DFT results

yttrium dialuminide (YAl2) (space group Fd-3m)
functional: DFT-PBE
net magnetization: 0.0 μ_B/atom

AgTcF7 (space group P1)
functional: r2SCAN+rVV10
largest site-resolved magnetic moment: 0.62 μ_B
saturation magnetisation μ_0M_s: 0.11 T
energy gain of the FM state over the most stable alternative spin configuration: 6 meV per magnetic atom

magnesium hydride (MgH2) (space group Pmmm)
functional: DFT-r2SCAN
ΔH_f: -0.1 eV per atom
experiment: MgH2 (P42/mnm): formation enthalpy -0.26 eV/atom (298.15 K)

CrVWO6 (space group P-31c)
functional: DFT-PBE
largest site-resolved magnetic moment: 2.50 μ_B
saturation magnetisation μ_0M_s: 0.62 T
absolute value of the spin polarization at E_F: 100 %
energy gain of the FM state over the most stable alternative spin configuration: 7 meV per magnetic atom

CoRuP (space group Pnma)
functional: r2SCAN+rVV10
net magnetization: 0.7 μ_B/atom

CeFeCoB6 (space group Imm2)
functional: DFT-r2SCAN
largest site-resolved magnetic moment: 1.76 μ_B
saturation magnetisation μ_0M_s: 0.35 T
absolute value of the spin polarization at E_F: 14 %
energy gain of the FM state over the most stable alternative spin configuration: 67 meV per magnetic atom

HfMnP (space group Pnma)
functional: LDA with spin-orbit coupling in second variation
orbital moment on the atom with the largest magnetic moment (LDA): 0.064 μ_B

LiAg2SI (space group Fmm2)
functional: DFT-HSE06
computed minimum direct energy gap: 2.34 eV

CsLaS2 (space group R-3m)
functional: DFT-r2SCAN
volumetric mass density: 4.24 g/cm3
formation energy ΔE_cp relative to the most competing phases: -145 meV/atom
atomization energy per atom: 4.81 eV per atom

Rh2MoO6 (space group P-31m)
functional: DFT-r2SCAN
ΔH_f: -1.4 eV per atom

FeVReO6 (space group P-421m)
functional: r2SCAN+rVV10
largest site-resolved magnetic moment: 3.68 μ_B
saturation magnetisation μ_0M_s: 0.00 T
absolute value of the spin polarization at E_F: 0.0 %
energy gain of the FM state over the most stable alternative spin configuration: -76.6 meV per magnetic atom

GdNiCu2 (space group R-3m)
functional: DFT-PBE
largest site-resolved magnetic moment: 6.97 μ_B
saturation magnetisation μ_0M_s: 0.00 T
absolute value of the spin polarization at E_F: 0.0 %

KY2NiO5 (space group Immm)
functional: r2SCAN+U
net magnetization: 0.1 μ_B/atom

HgIF (space group P-6m2)
functional: DFT-HSE06
ΔH_f: -0.7 eV per atom

BaPt2Cu3 (space group P6/mmm)
functional: DFT-r2SCAN
K_0: 111 GPa

thulium hydroxide (Tm(OH)3) (space group Cc)
functional: DFT-HSE06
remark: 4f levels left out
computed energy gap: 6.6 eV

Ba2PbHfO6 (space group R-3)
functional: DFT-HSE06
computed energy gap: 4.0 eV

AgFeBr4 (space group P-42c)
functional: r2SCAN+U+rVV10
net magnetization: 0.0 μ_B/atom

Li2HgSBr2 (space group Cmc21)
functional: r2SCAN+rVV10
volumetric mass density: 4.49 g/cm3
formation energy ΔE_cp relative to the most competing phases: 32 meV/atom
atomization energy per atom: 2.88 eV per atom

L10 TiIr
functional: DFT-r2SCAN
ΔH_f: -0.9 eV per atom

Cs2PdCl6 (space group Fm-3m)
functional: DFT-HSE06
computed minimum direct energy gap: 2.50 eV

Ti5Ga (space group P-6m2)
functional: DFT-PBE
volumetric mass density: 5.06 g/cm3
formation energy ΔE_cp relative to the most competing phases: 111 meV/atom
atomization energy per atom: 4.94 eV per atom
electronic density of states at the Fermi level N(E_F): 1.08 per eV per atom

Cs3Sn2Br7 (space group I4/mmm), start: r²SCAN
functional: G0W0 from r2SCAN
minimum direct G0W0 band gap (r2SCAN starting point): 2.03 eV
lowest direct bandgap relative to the fundamental bandgap (one-shot GW from r2SCAN): 0.00 eV

CeMgF6 (space group Fm-3m)
functional: DFT-PBE
volumetric mass density: 3.14 g/cm3
formation energy ΔE_cp relative to the most competing phases: -17 meV/atom
atomization energy per atom: 5.25 eV per atom